Computed values

At the DFT-r2SCAN level, CdHPO3 in No. 148 shows a vibrational free energy (50 K) of 110 meV/atom, a vibrational free energy (100 K) of 109 meV/atom, a vibrational free energy (200 K) of 99 meV/atom, a vibrational free energy (298 K) of 83 meV/atom, a vibrational free energy (600 K) of 4 meV/atom and a vibrational free energy (1000 K) of -149 meV/atom.
At the DFT-r2SCAN level, Ba2IrTaO6 in Fm-3m shows a vibrational free energy (50 K) of 59 meV/atom, a vibrational free energy (100 K) of 57 meV/atom, a vibrational free energy (200 K) of 45 meV/atom, a vibrational free energy (298 K) of 26 meV/atom, a vibrational free energy (600 K) of -71 meV/atom and a vibrational free energy (1000 K) of -257 meV/atom.
According to DFT-r2SCAN, LaAuGe in P63mc has a vibrational free energy (50 K) of 19 meV/atom, a vibrational free energy (100 K) of 12 meV/atom, a vibrational free energy (200 K) of -17 meV/atom, a vibrational free energy (298 K) of -58 meV/atom, a vibrational free energy (600 K) of -226 meV/atom and a vibrational free energy (1000 K) of -509 meV/atom.
According to DFT-r2SCAN, Ba2Mg2CuP3 in No. 194 has a vibrational free energy (50 K) of 34 meV/atom, a vibrational free energy (100 K) of 30 meV/atom, a vibrational free energy (200 K) of 12 meV/atom, a vibrational free energy (298 K) of -17 meV/atom, a vibrational free energy (600 K) of -147 meV/atom and a vibrational free energy (1000 K) of -378 meV/atom.